Computed values

compound  case  functional  remark  result
gaseous Si(NMe2)2(OH)  name: bis(dimethylamido)(hydroxo)silicon  ωB97M-V//ωB97X-D3(BJ)  -  Si 3p character of the excess-electron orbital in the relaxed anion 40 %; Si 3s character of the excess-electron orbital in the relaxed anion 22 %; N 2p character of the excess-electron orbital in the relaxed anion 21 %; H 1s character of the excess-electron orbital in the relaxed anion 7 %; root-mean-square orbital radius r_rms of the excess electron (relaxed anion) 2.0 angstrom
gaseous SiH(CF3)  name: hydrido(trifluoromethyl)silicon  ωB97M-V//ωB97X-D3(BJ)  -  Si 3p character of the excess-electron orbital in the relaxed anion 94 %; root-mean-square orbital radius r_rms of the excess electron (relaxed anion) 1.9 angstrom
gaseous SiCl(OMe)3  name: chlorotrimethoxysilane  ωB97M-V//ωB97X-D3(BJ)  the ion is at best metastable  Si 3p character of the excess-electron orbital in the relaxed anion 31 %; Si 3s character of the excess-electron orbital in the relaxed anion 26 %; Cl 3p character of the excess-electron orbital in the relaxed anion 18 %; O 2p character of the excess-electron orbital in the relaxed anion 10 %; C 2p character of the excess-electron orbital in the relaxed anion 5 %; proportion of the additional electron's orbital in the relaxed negative ion not described by the free atoms' occupied shells 5 %
gaseous Si(CF3)3  name: tris(trifluoromethyl)silicon  ωB97M-V//ωB97X-D3(BJ)  -  Si 3p character of the excess-electron orbital in the relaxed anion 57 %; Si 3s character of the excess-electron orbital in the relaxed anion 24 %; F 2p character of the excess-electron orbital in the relaxed anion 8 %; C 2p character of the excess-electron orbital in the relaxed anion 5 %; root-mean-square orbital radius r_rms of the excess electron (relaxed anion) 1.7 angstrom